Crystal; Space group; System; Functional; Remark; Result
AlIn₂N₄Sc; Cmmm; uniaxially strained by -3% along [001]; DFT (r2SCAN); -; "first-shell N bond distance (max.) 2.397 Å; mean strain normal to the load axis 0.701 %"
Au₉LiPt₂; P-3m1; -; DFT (PBEsol); without LO-TO splitting; highest phonon wavenumber at q = 0 (without LO–TO splitting) 292 cm-1
AgGe₂PdY; I-4m2; -; DFT (r2SCAN); -; ΔH_f -0.62 eV/atom
FeGa₂Si; P6₃/mmc; -1.2% isotropic strain within the (0001) plane; r2SCAN+rVV10+SOC; -; average volume per atom 13.1 Å³/atom